loss of one H atom from adsorbed CH₃CH₂OH to the Mo(110) surface, leaving CH₃CH₂O* and H*, at an oxygen precoverage of 10.7 atoms per nm², slab cell with a surface area of 1.12 nm²
functional: harmonic transition-state theory on r2SCAN+rVV10//rev-vdW-DF2
remark: the same calculation in rev-vdW-DF2 missed its lab check on clean surfaces' barriers; the layer has a lower arrangement that the search missed; any barrier to entering the layer is left out
log10 of the reaction probability per collision from the gas (300 °C, if the layer doesn't block it): 0.0